## monoclinic HfO2 (space group P21/c), interstitial Ru, charge +3, spin 1/2, about Ci symmetry, nucleus: Hf with 7 O at 2.03 to 2.28 Å and 1 Ru at 2.58 Å, 2.58 Å from the atom with the most spin, mean of 2 alike
r²SCAN on HSE06 geometries results
remark: hardly checked against measurements for such a metal; the isotropic part lacks core polarization
isotropic component of the ¹⁷⁷Hf hyperfine tensor: -3.71 MHz
axial hyperfine constant b of hafnium-177 with A∥ = a + 2b: 0.23 MHz

## N-for-O substitution in amorphous In-Ga oxide with 1 In to every 1 Ga, charge q = -1, nitride species, bond distances in Å: N-Ga 1.94, N-In 2.07, N-In 2.11, N-In 2.22
DFT-r2SCAN results
remark: a learned potential made the glass
highest harmonic wavenumber of the defect with the host atoms frozen: 658 cm-1
Bader effective charge of that N: -1.53 e

## m-zirconium oxide, substitutional N impurity at the O site (N$_\text{O}$), lowest-energy structure taken separately for each charge
DFT-HSE06 results
remark: not checked against measurements
change in defect formation energy at -1.5% volumetric strain under hydrostatic deformation, charge state -1, Fermi level at the VBM: 51 meV
change in defect formation energy at +1.5% volumetric strain under hydrostatic deformation, charge state -1, Fermi level at the VBM: -28 meV
strain-induced shift in formation energy under -2% in-plane biaxial strain on (001), q = -1, E$_{F}$ = E$_{VBM}$: 193 meV
strain-induced shift in formation energy under +2% in-plane biaxial strain on (001), q = -1, E$_{F}$ = E$_{VBM}$: -109 meV
change in defect formation energy at -1% strain under uniaxial stress along [100], charge state -1, Fermi level at the VBM: 53 meV
change in defect formation energy at +1% strain under uniaxial stress along [100], charge state -1, Fermi level at the VBM: -49 meV

## calcium monosilicide (space group Cmcm), off-center substitutional O at the Si site
DFT-PBEsol results
remark: not checked against measurements; a host atom left its site as it relaxed
formation energy relative to the most stable O site in the extreme Ca-rich limit, where a native defect has zero formation energy: 0.00 eV
formation energy relative to the most stable O site in the extreme Si-rich limit, where a native defect has zero formation energy: 2.28 eV
relative formation energy of O (most stable site = 0) at chemical potentials midway between the two limits: 1.01 eV

## bare Mo(110), reaction Mo(CO)6 → Mo(CO)5* + CO* at a full inhibitor layer of pivalic acid (bound by tBuCOOH → C5H9O* + O* + ½ H2; 2.6 per nm²), 1.54 nm² cell, gas at 10 Pa
transition-state theory on rev-vdW-DF2//r²SCAN+rVV10 results
remark: not checked against measurements; with estimated vibrations
log10(net TOF / s⁻¹) at 150 °C, without competing reactions: -31.5
log10(net TOF / s⁻¹) at 250 °C, without competing reactions: -26.2
log10(net TOF / s⁻¹) at 350 °C, without competing reactions: -22.5

## aluminium nitride, substitutional Si impurity at the N site (Si$_\text{N}$), charge +2, spin 3/2, about C3v symmetry, nucleus: N with 4 Al at 1.86 to 1.91 Å, 2.94 Å from the atom with the most spin, mean of 3 alike
r²SCAN on HSE06 geometries results
remark: in a test radical the isotropic part was over 25% off the all-electron value
a$_{iso}$(¹⁴N): 6.80 MHz
¹⁴N dipolar HFCC A$_{dip}$ (A∥ = A$_{iso}$ + 2A_dip): 1.99 MHz

## α-quartz SiO2 (space group P3221), N on O's site, charge +1, spin 1, about C1 symmetry, nucleus: Si with 3 O at 1.58 to 1.59 Å and 1 N at 1.80 Å, 1.8 Å from the atom with the most spin
DFT-HSE06 results
remark: HSE06, which gave the structure, may spread the hole too far; the isotropic part lacks core polarization
smallest-magnitude principal value of the ²⁹Si hyperfine tensor: 21.3 MHz
intermediate-magnitude principal value of the ²⁹Si hyperfine tensor: 23.4 MHz
²⁹Si HF tensor principal value A$_{ii}$ (largest in magnitude): 23.4 MHz

## gallium(III) nitride (space group P6$_{3}$mc), interstitially incorporated copper at the prismatic fault with (11-20) habit plane, displacement vector 1/2[1-101], charge state +1
DFT-r2SCAN results
remark: not checked against measurements
segregation energy for the most stable site in the planar fault, with negative values meaning binding: -2.462 eV

## initially clean Al(111) after adsorption of 29.0 O atoms per nm², 0.83 nm² supercell
rev-vdW-DF2//r²SCAN+rVV10 results
remark: a rebuilt layer, which a real surface needn't reach; r2SCAN+rVV10 missed its lab check on level shifts
work function: 3.09 eV
work function change relative to the unmodified surface: -1.15 eV

## tetragonal magnesium difluoride, Zn at an interstitial site (Zn$_\text{i}$)
G0W0 from r²SCAN + r²SCAN relaxation energies results
remark: a lower state may be missing; the guest may have taken a host atom's site; an unsure finite-size correction; the host's gap may be too narrow; not converged with the cell's size; not checked against measurements
transition level ε(0/2+) measured from the VBM: 8.52 eV

## fourth transition state in the aqueous cleavage of the Si-N bond of Si(NH2)3-NHSi(OH)3 (a cluster model of silicon nitride) by HF, 3 further explicit waters, etchant at 1 mol/L, associative path; at this point: Si-N breaks
ωB97M-V/SMD//B3LYP-D4 results
WBI(Si–N_leaving): 0.19
IAO charge on the central Si atom: 1.81 e
IAO atomic charge on the departing N atom: -1.01 e

## BuSH adsorbed on Si(111), with one H on each top Si atom, coverage 0.87 per nm², intact
RPBE-D3//r²SCAN+rVV10 results
remark: not checked against measurements
electronic adsorption energy ΔE$_{ads}$, exothermic negative: -0.36 eV

## proton bound to O at the head-to-tail 90° domain wall on (011) in polar orthorhombic (Pca21) HfO2, a twin that exchanges b and c, by the operation (a,c,b), charge +1, defect at (0.25, 0.75, 0.75) of the non-polar parent's cell, 3-fold O site, one defect per 74 Å² of wall, wall moving with oxygen staying in its cation tetrahedron
HSE06 on r²SCAN+rVV10 geometries results
remark: not checked against measurements; the periodic cell distorts the wall's potential step; the wall slides freely from some places; uncorrected for its images' field, which can attract the wall
overall energy barrier for the domain wall to pass the defect, easier direction: 0.383 eV
overall energy barrier for the domain wall to pass the defect, harder direction: 0.616 eV

## the gas-phase dissociation CCl2I → CCl2 + I
CCSD(T)//ωB97X-D3(BJ) results
remark: not checked against measurements
ΔE$_{diss}$(0 K): 1.53 eV

## Si vacancy on Si-terminated A15 Mo3Si(210), unreconstructed surface, lowest-energy termination
DFT-PBEsol results
remark: the same calculation in r2SCAN missed its lab check on pure metals' adatoms; this ideal face wouldn't be stable in equilibrium
migration barrier parallel to [001]: 2.41 eV
E$_{a}$ of diffusion ∥ [001], formation energy included, stoichiometric crystal at 300 °C: 4.27 eV

## amorphous InGaZnO4 (cooled at 270 K/ps), In atom (bonded to 6 O; 3.93 Å from the defect) at an O vacancy holding one H (charge +1; as H on metal; the missing O was bonded to 1 In and 2 Zn; nearest metals Zn at 1.8 Å, In at 2.2 Å, Zn at 2.3 Å, In at 2.8 Å and Ga at 3.1 Å)
LAK on r²SCAN geometries results
remark: such values missed their lab check, which had only other elements; a learned potential made the glass; includes a lasting rearrangement of the glass
quadrupole coupling constant C_Q of ¹¹⁵In: -211 MHz